Simulation summary

[r2SCAN+rVV10 with HSE06 band edges] Au(111) on BeS(100), coincidence cell 2 (remark: this method failed a lab check: a barrier's change between two metals on one substrate): electron injection barrier = 2.67 eV, hole injection barrier = 1.40 eV
[HSE06 with spin-orbit coupling where it matters, over all directions] ordered In0.5Ga1.5O3 in P-1, #2: me* = 0.27 m0